AgCa$_5$Pd$_4$ in P4/mmm, tetragonal by r2SCAN → absorption cross section per unit volume of a small sphere in water from 400 to 700 nm 41 μm²/μm³, absorption cross section per unit volume of a small sphere in water from 700 to 1350 nm 3.1 μm²/μm³
Se$_2$Te in R-3m, rhombohedral by r2SCAN+rVV10 → ab-plane effective electron mass 0.098 m0, m$_e$*[001] 0.12 m0